Computed values

Formula & Space group & Case & Theory & Remark & Result \\
\hline
PrFeSi & #129 & - & PBEsol+DMFT & - & largest lasting moment of a d shell in the paramagnet 0.285 μB; largest instantaneous moment of a d shell 1.719 μB; mass enhancement of the quasiparticles 1.267 \\
InBiS & #12 & isolated sheet, 1 ML & rVV10 & - & calculated smallest direct gap 0.960 eV \\
Y$_3$Zn$_4$Al$_7$ & #2 & neutral Y-on-Al antisite ($\mathrm{Y_{Al}}$) (next to 5 Al, 2 Y and 3 Zn), 28-atom simulation cell & DFT (r2SCAN) & - & mean outward shift of the defect site's first shell of neighbours 0.099 Å; largest shift of a host atom 0.534 Å \\
Hf$_5$Ga & #65 & (010) facet, film thickness 6.5 Å & DFT (LDA) & - & work function 4.25 eV \\
BaPdZn2 & R3m & - & DFT (PBEsol) & - & formation energy -0.41 eV per atom \\
ZrNi$_4$P$_2$ & #136 & neutral vacancy on the Zr sublattice ($\mathrm{V_{Zr}}$), pure-element reservoirs, 28-atom supercell & hybrid DFT (HSE06) & doubtful: it includes the strain energy of another functional's geometry & formation energy 4.15 eV \\
ordered Al$_2$Se$_{1.5}$S$_{0.5}$Te & #8 & - & DFT (PBEsol) & - & mean electron effective mass 0.37 electron masses \\
HfSnO$_4$ & #13 & - & DFT (LDA) & doubtful: it includes the strain energy of another functional's geometry & formation energy -2.99 eV per atom \\